DFT results

| Compound | Symmetry | System | Theory | ²⁷Al C_Q [MHz] | net spin within the atom's Voronoi cell [electrons] |
|---|---|---|---|---|---|
| sapphire (aluminium oxide) | - | complex of C at the O position and C at the O position, charge +1, spin 1/2, about C1 symmetry, nucleus: Al with 5 O at 1.84 to 2.02 Å and 1 C at 2.10 Å, 3.0 Å from the atom with the most spin | PBEsol on HSE06 geometries | -3.36 | 0.066 |
| wurtzite aluminium nitride | P6_3mc | complex of Hf at the Al position and Mg at the Al position, charge -1, spin 1/2, about Cs symmetry, nucleus: Al with 4 N at 1.87 to 1.91 Å, 3.25 Å from the atom with the most spin | r²SCAN on HSE06 geometries | 3.19 | 0.011 |